DFT results

With ωB97X-D3(BJ), we obtain for gas-phase ligand exchange between NiCl2 and Si2H6 to form NiHCl and SiH3SiH2Cl an entropy of activation at 298 K and 1 bar relative to the separated reactants on the triplet path of -153.8 J/(mol K) and a ZPE term in the triplet-channel enthalpy barrier referenced to infinitely separated reactants of 8.6 kJ mol⁻¹. Calculations on the protonolysis reaction NbI5(g) + HCOOH(g) → Nb(HCOO)I4(g) + HI(g) with ωB97X-D3(BJ) yield an entropy of activation at 298 K and 1 bar (singlet pathway, from separated reactants) of -163.5 J/(mol K) and a zero-point vibrational energy contribution to the enthalpy of activation from separated reactants along the singlet path of -10.4 kJ mol⁻¹. Calculations on the gas-phase reaction HfCp2Cl2 + Si(OH)(CH3)(OSiH3)2 → Hf(OSi(CH3)(OSiH3)2)Cp2Cl + HCl (second reactant: a molecular model of a silanol beside a methyl; surface modeled: a low-k organosilicate) with ωB97X-D3(BJ) yield an entropy of activation at 298 K and 1 bar (singlet pathway, from separated reactants) of -232.4 J/(mol K) and a zero-point vibrational energy contribution to the enthalpy of activation from separated reactants along the singlet path of -0.9 kJ mol⁻¹. Calculations on the gas-phase reaction MoH2Cp2 + C6H5OH → MoH(OC6H5)Cp2 + H2 (second reactant: a molecular model of a phenolic hydroxyl; surface modeled: an oxidised carbon mask, or a resist) with ωB97X-D3(BJ) yield an entropy of activation at 298 K and 1 bar (singlet pathway, from separated reactants) of -168.6 J/(mol K) and a zero-point vibrational energy contribution to the enthalpy of activation from separated reactants along the singlet path of -12.9 kJ mol⁻¹. With ωB97X-D3(BJ), we obtain for the silylation channel of the gas-phase Ti(CH3)Cl3 + SiH4 reaction leading to Ti(SiH3)Cl3 + CH4 an entropy of activation at 298 K and 1 bar (singlet pathway, from separated reactants) of -137.0 J/(mol K) and a zero-point vibrational energy contribution to the enthalpy of activation from separated reactants along the singlet path of 6.8 kJ mol⁻¹. With ωB97X-D3(BJ), we obtain for gas-phase abstraction from Nb(CH3O)5 by atomic hydrogen to form Nb(CH3O)4(HCHO) and H2 a ΔS‡(298 K, 1 bar) relative to separated reactants on the doublet surface of -101.3 J/(mol K) and a ZPE(TS) − ΣZPE(isolated reactants) for the doublet path of -5.9 kJ mol⁻¹. Calculations on the gas-phase reaction HfCl4 + SiF(OSiH3)3 → HfCl3F + SiCl(OSiH3)3 (second reactant: a molecular model of a fluoride; surface modeled: silica) with ωB97X-D3(BJ) (remark: another of the model's groups binds in the highest saddle, which may lie too low) yield an entropy of activation at 298 K and 1 bar (singlet pathway, from separated reactants) of -214.3 J/(mol K) and a zero-point vibrational energy contribution to the enthalpy of activation from separated reactants along the singlet path of 4.8 kJ mol⁻¹. Calculations on gas-phase ligand exchange between BCl3 and Zn(C2H5)2 to form BCl2CH2CH3 and Zn(C2H5)Cl with ωB97X-D3(BJ) yield an entropy of activation at 298 K and 1 bar (singlet pathway, from separated reactants) of -174.1 J/(mol K) and a zero-point vibrational energy contribution to the enthalpy of activation from separated reactants along the singlet path of 2.4 kJ mol⁻¹. Calculations on the gas-phase protolysis TiF4 + (CH3)3CNH2 → Ti((CH3)3CNH)F3 + HF with ωB97X-D3(BJ) yield an entropy of activation at 298 K and 1 bar (singlet pathway, from separated reactants) of -161.7 J/(mol K) and a zero-point vibrational energy contribution to the enthalpy of activation from separated reactants along the singlet path of -2.2 kJ mol⁻¹. Calculations on the gas-phase abstraction HfCl4 + H → HfCl3 + HCl with ωB97X-D3(BJ) yield a ΔS‡(298 K, 1 bar) relative to separated reactants on the doublet surface of -69.0 J/(mol K) and a ZPE(TS) − ΣZPE(isolated reactants) for the doublet path of 13.6 kJ mol⁻¹. Calculations on the gas-phase reaction CoCp(CO)2 + SiCl(OSiH3)3 → CoCl(CO)2 + Si(OSiH3)3(cyclo[CHCHCHCHCH]) (second reactant: a molecular model of a chloride; surface modeled: silica) with ωB97X-D3(BJ) yield an entropy of activation at 298 K and 1 bar relative to the separated reactants on the triplet path of -221.0 J/(mol K) and a ZPE term in the triplet-channel enthalpy barrier referenced to infinitely separated reactants of -3.6 kJ mol⁻¹. Calculations on the gas-phase reaction SiCl3(CH2CH2CH3) + SiF(OH)(OSiH3)2 → SiCl2(CH2CH2CH3)(OSiF(OSiH3)2) + HCl (second reactant: a molecular model of a silanol beside a fluoride; surface modeled: silica) with ωB97X-D3(BJ) yield an entropy of activation at 298 K and 1 bar (singlet pathway, from separated reactants) of -236.9 J/(mol K) and a zero-point vibrational energy contribution to the enthalpy of activation from separated reactants along the singlet path of 1.6 kJ mol⁻¹. With ωB97X-D3(BJ) (ωB97X-V for some structures), we obtain for the gas-phase reaction MoOCl4 + Si(OH)2(OSiH3)2 → Mo(OSi(OH)(OSiH3)2)(OH)Cl4 (second reactant: a molecular model of a geminal silanol; surface modeled: silica) an entropy of activation at 298 K and 1 bar (singlet pathway, from separated reactants) of -195.7 J/(mol K) and a zero-point vibrational energy contribution to the enthalpy of activation from separated reactants along the singlet path of -6.3 kJ mol⁻¹. With ωB97X-D3(BJ), we obtain for the gas-phase reaction Hf(MeCp)2(CH3)2 + SiH3NHSiH3 → Hf(N(SiH3)2)(MeCp)2(CH3) + CH4 (second reactant: a molecular model of an imide bridge; surface modeled: silicon nitride) an entropy of activation at 298 K and 1 bar (singlet pathway, from separated reactants) of -231.7 J/(mol K) and a zero-point vibrational energy contribution to the enthalpy of activation from separated reactants along the singlet path of 5.5 kJ mol⁻¹. Calculations on the gas-phase abstraction Rh(acac)(cod) + OH → Rh(CH3C(O)CHC(CH2)O)(cod) + H2O (acac: acetylacetonate, cod: 1,5-cyclooctadiene) with ωB97X-D3(BJ) yield a ΔS‡(298 K, 1 bar) relative to separated reactants on the doublet surface of -170.5 J/(mol K) and a ZPE(TS) − ΣZPE(isolated reactants) for the doublet path of 2.7 kJ mol⁻¹. Calculations on the gas-phase reaction Si(OCH3)3(CH2CH2CH3) + SiF(OH)(OSiH3)2 → Si(OCH3)2(CH2CH2CH3)(OSiF(OSiH3)2) + CH3OH (second reactant: a molecular model of a silanol beside a fluoride; surface modeled: silica) with ωB97X-D3(BJ) yield an entropy of activation at 298 K and 1 bar (singlet pathway, from separated reactants) of -262.7 J/(mol K) and a zero-point vibrational energy contribution to the enthalpy of activation from separated reactants along the singlet path of 3.8 kJ mol⁻¹. Calculations on the gas-phase silylation Ru(EtCp)(dmpd) + SiH4 → Ru(SiH3)(dmpd) + EtCpH (EtCpH: 1-ethylcyclopentadiene, dmpd: 2,4-dimethylpentadienyl) with ωB97X-D3(BJ) yield an entropy of activation at 298 K and 1 bar (singlet pathway, from separated reactants) of -150.6 J/(mol K) and a zero-point vibrational energy contribution to the enthalpy of activation from separated reactants along the singlet path of 1.6 kJ mol⁻¹. With ωB97X-D3(BJ), we obtain for gas-phase ligand exchange between Zn(C2H5)2 and Si2H6 to form ZnH(C2H5) and CH3CH2SiH2SiH3 an entropy of activation at 298 K and 1 bar (singlet pathway, from separated reactants) of -177.4 J/(mol K) and a zero-point vibrational energy contribution to the enthalpy of activation from separated reactants along the singlet path of 5.2 kJ mol⁻¹. With ωB97X-D3(BJ) (ωB97X-V for some structures), we obtain for the gas-phase reaction MoOF4 + Si(OH)(CH3)(OSiH3)2 → MoO(OSi(CH3)(OSiH3)2)F3 + HF (second reactant: a molecular model of a silanol beside a methyl; surface modeled: a low-k organosilicate) an entropy of activation at 298 K and 1 bar (singlet pathway, from separated reactants) of -192.0 J/(mol K) and a zero-point vibrational energy contribution to the enthalpy of activation from separated reactants along the singlet path of -4.6 kJ mol⁻¹. With ωB97X-D3(BJ), we obtain for the gas-phase protolysis Pt(CH3)3Cp + HCOOH → Pt(HCOO)(CH3)2Cp + CH4 an entropy of activation at 298 K and 1 bar (singlet pathway, from separated reactants) of -190.4 J/(mol K) and a zero-point vibrational energy contribution to the enthalpy of activation from separated reactants along the singlet path of -8.6 kJ mol⁻¹. With ωB97X-D3(BJ), we obtain for the gas-phase oxygen transfer Ir(acac) + N2O → IrO(acac) + N2 (acac: acetylacetonate) an entropy of activation at 298 K and 1 bar (singlet pathway, from separated reactants) of -151.6 J/(mol K) and a zero-point vibrational energy contribution to the enthalpy of activation from separated reactants along the singlet path of -2.3 kJ mol⁻¹. With ωB97X-D3(BJ), we obtain for the oxidative addition reaction RhH(CO)3 + SiH2Cl2 → RhH(SiH2Cl)Cl(CO)3 in the gas phase an entropy of activation at 298 K and 1 bar (singlet pathway, from separated reactants) of -178.1 J/(mol K) and a zero-point vibrational energy contribution to the enthalpy of activation from separated reactants along the singlet path of 5.0 kJ mol⁻¹. With ωB97X-D3(BJ), we obtain for the SiH3N(CH3)2 + Al(C2H5)3 → SiH2(CH2CH3)(N(CH3)2) + AlH(C2H5)2 ligand-transfer reaction in the gas phase an entropy of activation at 298 K and 1 bar (singlet pathway, from separated reactants) of -215.2 J/(mol K) and a zero-point vibrational energy contribution to the enthalpy of activation from separated reactants along the singlet path of 14.9 kJ mol⁻¹. Calculations on the abstraction reaction AlF3 + CH3 → AlF2 + CH3F in the gas phase with ωB97X-D3(BJ) yield a ΔS‡(298 K, 1 bar) relative to separated reactants on the doublet surface of -117.3 J/(mol K) and a ZPE(TS) − ΣZPE(isolated reactants) for the doublet path of 14.3 kJ mol⁻¹.